First-principles data

Within PBEsol, ordered K0.5Na1.5S (space group P-4m2) is found to have a total (electronic + ionic) dielectric constant of 7.7.
Sr2Hf3O8 (strontium hafnium oxide) (space group C2/m) was studied in r2SCAN, where its total (electronic + ionic) dielectric constant equals 14.2.
PbMg2SeTe2 (space group Cm) was studied in PBEsol, where its total (electronic + ionic) dielectric constant equals 9.9.
Within PBEsol, the Li-Sc-Au-In compound LiScAuIn (space group F-43m) (remark: doubtful) is found to have a total (electronic + ionic) dielectric constant of 25.3.